Simulation summary

r2SCAN with HSE06 band edges gives an interstitial Ti atom in Si2(CN2)N2 (Aea2, No. 41) a zero-phonon line for electron capture in charge state +1 of 3.09 eV, a reorganisation energy λ for electron capture by a centre of charge +1 of 1.72 eV, a ⟨ħω⟩ (e⁻ capture, initial q = +1) of 52 meV, a HR factor S, lower limit (e⁻ capture, charge state +1) of 33.2, a classical electron capture barrier for charge state +1 of 0.27 eV and an emission maximum assuming radiative electron capture by a center of charge +1 of 1.37 eV.
r2SCAN with HSE06 band edges gives the Mg vacancy in ordered Mg0.25Zn0.75O (Cm, No. 8) (remark: further charges may be stable) a zero-phonon line for electron capture in charge state -1 of 1.28 eV, a reorganisation energy λ for electron capture by a centre of charge -1 of 0.69 eV, a ⟨ħω⟩ (e⁻ capture, initial q = -1) of 56 meV, a HR factor S, lower limit (e⁻ capture, charge state -1) of 12.5, a classical electron capture barrier for charge state -1 of 0.12 eV and an emission maximum assuming radiative electron capture by a center of charge -1 of 0.58 eV.
r2SCAN with HSE06 band edges gives Mg on La's site in BaLa2PtO5 (P4/mbm) (remark: further charges may be stable) a zero-phonon line for electron capture in charge state 0 of 3.10 eV, a reorganisation energy λ for electron capture by a centre of charge 0 of 0.64 eV, a ⟨ħω⟩ (e⁻ capture, initial q = 0) of 69 meV, a HR factor S, lower limit (e⁻ capture, charge state 0) of 9.3, a classical electron capture barrier for charge state 0 of 2.35 eV and an emission maximum assuming radiative electron capture by a center of charge 0 of 2.46 eV.
r2SCAN+rVV10 with HSE06 band edges predicts that the Sb vacancy in ordered In0.5Al0.5Sb (R3m, No. 160) (3a position with (x, y, z) = (0, 0, 0.62)) (remark: further charges may be stable) has a zero-phonon line for electron capture in charge state 0 of 0.81 eV, a reorganisation energy λ for electron capture by a centre of charge 0 of 0.10 eV, a ⟨ħω⟩ (e⁻ capture, initial q = 0) of 19 meV, a classical electron capture barrier for charge state 0 of 1.20 eV, an emission maximum assuming radiative electron capture by a center of charge 0 of 0.71 eV and a free-to-bound emission linewidth at 300 K (electron capture in charge state 0) of 0.18 eV.